Computed values

| Formula | Case | Theory | Remark | Result |
|---|---|---|---|---|
| Ge-O bond breaking by HCl(aq) in GeO2 modeled as a GeCl(OH)2-OGeH3 cluster | associative reaction path, 1 M etchant as a preformed complex, 3 added explicit waters | r²SCAN-D4/SMD//B3LYP-D4 | this method missed its lab check | complexation free energy at 25 °C (reactant complex minus separated reactants) 9.3 kJ mol⁻¹; ΔG of TS1 for Ge-Cl bond formation at 25 °C with respect to the separate reactants 31.7 kJ mol⁻¹; relative Gibbs energy of intermediate 1 (adduct, 25 °C, separated reactants = 0) 22.1 kJ mol⁻¹; relative Gibbs energy of the adduct INT2 (25 °C, separated reactants as zero) 18.9 kJ mol⁻¹; free energy of the third transition state (Ge-O bond breaking) with respect to the isolated reactants at 25 °C 35.6 kJ mol⁻¹; G_rel of the product complex (25 °C, reference: infinitely separated reactants) 16.5 kJ mol⁻¹ |
| the aqueous oxidation of the Si-Si bond of Si(OH)3-SiH3 (a cluster model of silicon) by H2O2 with NH3 | 3 further explicit waters, etchant at 1 mol/L, its parts already together, multistep oxidation | ωB97M-V/SMD//B3LYP-D4 | this method missed its lab check | complexation free energy at 25 °C (reactant complex minus separated reactants) 24.7 kJ mol⁻¹; ΔG of TS1 for Si-O bond formation at 25 °C with respect to the separate reactants 47.0 kJ mol⁻¹; free energy of the adduct intermediate relative to the isolated reactants at 25 °C 31.3 kJ mol⁻¹; free energy of the second transition state (Si–O bond forming, Si–Si and O–O bonds breaking, hydrogen transfer) with respect to the isolated reactants at 25 °C 55.9 kJ mol⁻¹; G_rel of the product complex (25 °C, reference: infinitely separated reactants) -526.6 kJ mol⁻¹ |
| acid hydrolysis of the Si–N bond in the SiCN cluster model Si(OH)3-NHCH3 by aqueous H3O⁺ | 3 extra explicit H2O, [etchant] = 1 M, associative pathway | ωB97M-V/SMD//B3LYP-D4 | this method missed its lab check | complexation free energy at 25 °C (reactant complex minus separated reactants) -18.0 kJ mol⁻¹; ΔG of TS1 for Si-O bond formation at 25 °C with respect to the separate reactants -10.8 kJ mol⁻¹; free energy of the adduct intermediate relative to the isolated reactants at 25 °C -19.9 kJ mol⁻¹; free energy of the second transition state (Si–N bond breaking and hydrogen transfer) with respect to the isolated reactants at 25 °C 14.8 kJ mol⁻¹; G_rel of the product complex (25 °C, reference: infinitely separated reactants) -85.4 kJ mol⁻¹ |
| Si-Si bond oxidation by HOCl in water (silicon cluster model Si(SiH3)2(OH)-SiH3) | 3 additional explicit water molecules, 1 M etchant, single-step oxidation | ωB97M-V/C-PCM//B3LYP-D4 | this method missed its lab check | complexation free energy at 25 °C (reactant complex minus separated reactants) 25.6 kJ mol⁻¹; Gibbs energy of the transition state relative to the separated reactants (2 Si-O bonds form, Si-Si breaks, O-Cl breaks and 2 H transfers, 25 °C) 82.8 kJ/mol; G_rel of the product complex (25 °C, reference: infinitely separated reactants) -433.3 kJ mol⁻¹ |
| Si-Si bond cleavage in Si(SiH3)2(OH)-SiH3 (a cluster model of silicon) by F⁻ in aqueous solution | 3 extra explicit H2O, [etchant] = 1 M, associative pathway | ωB97M-V/SMD//B3LYP-D4 | this method missed its lab check | complexation free energy at 25 °C (reactant complex minus separated reactants) 19.4 kJ mol⁻¹; ΔG of TS1 for Si-F bond formation at 25 °C with respect to the separate reactants 44.2 kJ mol⁻¹; free energy of the adduct intermediate relative to the isolated reactants at 25 °C 39.0 kJ mol⁻¹; Gibbs energy ΔG of the second TS (silicon–silicon bond cleavage and hydrogen transfer) relative to the separate reactants at 25 °C 67.9 kJ mol⁻¹; G_rel of the product complex (25 °C, reference: infinitely separated reactants) -53.0 kJ mol⁻¹ |
| H3PO4-assisted hydrolysis of the Si–N bond in the silicon nitride cluster model Si(NHSiH3)3-NH2 in aqueous solution | 3 extra explicit H2O, [etchant] = 1 M, associative pathway | ωB97M-V/SMD//B3LYP-D4 | this method missed its lab check | complexation free energy at 25 °C (reactant complex minus separated reactants) -4.9 kJ mol⁻¹; ΔG of TS1 for Si-O bond formation at 25 °C with respect to the separate reactants 27.2 kJ mol⁻¹; relative Gibbs energy of intermediate 1 (adduct, 25 °C, separated reactants = 0) -18.3 kJ mol⁻¹; Gibbs free energy of TS2 (2 H transfers) relative to the separated reactants at 25 °C 11.1 kJ mol⁻¹; relative Gibbs energy of the adduct INT2 (25 °C, separated reactants as zero) -27.5 kJ mol⁻¹; free energy of the Si–O bond-forming transition state TS3 relative to the isolated reactants at 25 °C 17.5 kJ mol⁻¹ |
| the aqueous cleavage of the Si-C bond of SiF3-CH3 (a cluster model of a low-k organosilicate) by OH⁻ | 6 further explicit waters, etchant at 1 mol/L, associative path | r²SCAN-D4/SMD//B3LYP-D4 | this method missed its lab check | complexation free energy at 25 °C (reactant complex minus separated reactants) 27.0 kJ mol⁻¹; ΔG at 25 °C from the separated reactants to the first transition state (Si–O bond formation with hydrogen transfer) 36.9 kJ mol⁻¹; free energy of the adduct intermediate relative to the isolated reactants at 25 °C -41.5 kJ mol⁻¹; Gibbs energy of the second transition state relative to the separated reactants (Si-O forms, Si-C breaks and H transfer, 25 °C) 83.7 kJ/mol; G_rel of the product complex (25 °C, reference: infinitely separated reactants) -145.2 kJ mol⁻¹ |
| SiH(GeH3)F-H + HF2⁻ (aqueous Si-H cleavage, SiGe cluster model) | 3 extra explicit H2O, [etchant] = 1 M, associative pathway | ωB97M-V/SMD//B3LYP-D4 | this method missed its lab check | complexation free energy at 25 °C (reactant complex minus separated reactants) 27.9 kJ mol⁻¹; free energy of the adduct intermediate relative to the isolated reactants at 25 °C 7.1 kJ mol⁻¹; ΔG_TS2 (Si-H breaking + H transfer, T = 25 °C, relative to the free reactants) 57.5 kJ mol⁻¹; G_rel of the product complex (25 °C, reference: infinitely separated reactants) -98.9 kJ mol⁻¹ |
| aqueous cleavage of the Si-O bond of Si-OH at a corner of the cube Si8O12, whose other corners bear H (a cluster model of SiO2) by HF with H3O⁺ | associative reaction path, 1 M etchant as a preformed complex, 3 added explicit waters | r²SCAN-D4/SMD//B3LYP-D4 | this method missed its lab check | complexation free energy at 25 °C (reactant complex minus separated reactants) 25.8 kJ mol⁻¹; Gibbs free energy of the first transition state (Si-F bond formation and 2 H transfers) relative to the separated reactants at 25 °C 69.2 kJ mol⁻¹; relative Gibbs energy of intermediate 1 (adduct, 25 °C, separated reactants = 0) 42.3 kJ mol⁻¹; relative Gibbs energy of the adduct INT2 (25 °C, separated reactants as zero) 30.1 kJ mol⁻¹; free energy of the third transition state (Si-O bond breaking) with respect to the isolated reactants at 25 °C 61.4 kJ mol⁻¹; G_rel of the product complex (25 °C, reference: infinitely separated reactants) 14.9 kJ mol⁻¹ |
| Si(CH3)2(OH)–OH + F⁻(aq) (Si–O cleavage, low-k OSG cluster model) | 3 extra explicit H2O, [etchant] = 1 M, associative pathway | ωB97M-V/SMD//B3LYP-D4 | this method missed its lab check | complexation free energy at 25 °C (reactant complex minus separated reactants) 24.0 kJ mol⁻¹; ΔG of TS1 for Si-F bond formation at 25 °C with respect to the separate reactants 77.0 kJ mol⁻¹; free energy of the adduct intermediate relative to the isolated reactants at 25 °C 62.2 kJ mol⁻¹; ΔG_TS2 relative to the free reactants (Si-O breaking, T = 25 °C) 96.1 kJ mol⁻¹; G_rel of the product complex (25 °C, reference: infinitely separated reactants) 33.6 kJ mol⁻¹ |
| Si nitride Si-N bond cleavage by F⁻ (Si(OH)2F-NHSiH3 cluster, water as solvent) | 3 extra explicit H2O, [etchant] = 1 M, associative pathway | ωB97M-V/C-PCM//B3LYP-D4 | this method missed its lab check | complexation free energy at 25 °C (reactant complex minus separated reactants) 6.7 kJ mol⁻¹; ΔG of TS1 for Si-F bond formation at 25 °C with respect to the separate reactants 20.8 kJ mol⁻¹; relative Gibbs energy of intermediate 1 (adduct, 25 °C, separated reactants = 0) -6.1 kJ mol⁻¹; ΔG‡(TS2, H transfer) measured from the separated reactants at 25 °C 52.6 kJ mol⁻¹; relative Gibbs energy of the adduct INT2 (25 °C, separated reactants as zero) 43.7 kJ mol⁻¹; G(INT3, adduct) − G(separated reactants) at 25 °C 30.9 kJ mol⁻¹ |
| the aqueous cleavage of the Si-N bond of Si(NH2)2F-NHSiH3 (a cluster model of silicon nitride) by HF2⁻ with NH4⁺ | 3 further explicit waters, etchant at 1 mol/L, its parts already together, associative path | LC-ωPBE-D3(BJ)/SMD//B3LYP-D4 | this method missed its lab check | complexation free energy at 25 °C (reactant complex minus separated reactants) 23.1 kJ mol⁻¹; ΔG of TS1 for Si-F bond formation at 25 °C with respect to the separate reactants 35.3 kJ mol⁻¹; relative Gibbs energy of intermediate 1 (adduct, 25 °C, separated reactants = 0) -24.9 kJ mol⁻¹; ΔG‡(TS2, H transfer) measured from the separated reactants at 25 °C -13.9 kJ mol⁻¹; relative Gibbs energy of the adduct INT2 (25 °C, separated reactants as zero) -21.6 kJ mol⁻¹; free energy of the Si–F bond-forming transition state TS3 relative to the isolated reactants at 25 °C -11.6 kJ mol⁻¹ |
| aqueous reaction Si(NHSiH3)F2-NHSiH3 + HF + H3O⁺ (Si–N cleavage, silicon nitride cluster model) | associative reaction path, 1 M etchant as a preformed complex, 3 added explicit waters | LC-ωPBE-D3(BJ)/SMD//B3LYP-D4 | this method missed its lab check | complexation free energy at 25 °C (reactant complex minus separated reactants) 33.1 kJ mol⁻¹; relative Gibbs energy of intermediate 1 (adduct, 25 °C, separated reactants = 0) 41.4 kJ mol⁻¹; relative Gibbs energy of the adduct INT2 (25 °C, separated reactants as zero) -8.0 kJ mol⁻¹; free energy of the H-transfer transition state TS3 relative to the isolated reactants at 25 °C 10.8 kJ mol⁻¹; G(INT3, adduct) − G(separated reactants) at 25 °C -5.9 kJ mol⁻¹; free energy of the adduct INT4 relative to the isolated reactants at 25 °C -70.1 kJ mol⁻¹ |
| the aqueous cleavage of the Si-H bond of Si(OSiH3)3-H (a cluster model of silicon's native oxide) by NH3 | 3 further explicit waters, etchant at 1 mol/L, associative path | r²SCAN-D4/SMD//B3LYP-D4 | this method missed its lab check | complexation free energy at 25 °C (reactant complex minus separated reactants) 36.0 kJ mol⁻¹; Gibbs energy of the first transition state relative to the separated reactants (Si-N forms and Si-O forms, 25 °C) 87.4 kJ/mol; free energy of the adduct intermediate relative to the isolated reactants at 25 °C 68.4 kJ mol⁻¹; relative Gibbs free energy of transition state 2 at 25 °C (Si–H bond cleavage plus 3 H transfers, separated reactants = 0) 110.3 kJ mol⁻¹; G_rel of the product complex (25 °C, reference: infinitely separated reactants) -42.3 kJ mol⁻¹ |
| aqueous oxidation of the Si-H bond of Si(SiH3)3-H (a cluster model of silicon) by H2O2 with HF | microsolvated by 3 additional waters, 1 M etchant with its components preassociated, oxidation in a single step | ωB97M-V/SMD//B3LYP-D4 | this method missed its lab check | complexation free energy at 25 °C (reactant complex minus separated reactants) 24.8 kJ mol⁻¹; G_rel of the product complex (25 °C, reference: infinitely separated reactants) -380.2 kJ mol⁻¹ |
| aqueous cleavage of the Si-H bond of Si(SiH3)3-H (a cluster model of silicon) by F⁻ with NH4⁺ | associative reaction path, 1 M etchant as a preformed complex, 3 added explicit waters | LC-ωPBE-D3(BJ)/SMD//B3LYP-D4 | this method missed its lab check | complexation free energy at 25 °C (reactant complex minus separated reactants) 27.0 kJ mol⁻¹; ΔG of TS1 for Si-F bond formation at 25 °C with respect to the separate reactants 76.7 kJ mol⁻¹; free energy of the adduct intermediate relative to the isolated reactants at 25 °C 70.8 kJ mol⁻¹; ΔG_TS2 (Si-H breaking + H transfer, T = 25 °C, relative to the free reactants) 106.0 kJ mol⁻¹; G_rel of the product complex (25 °C, reference: infinitely separated reactants) 15.5 kJ mol⁻¹ |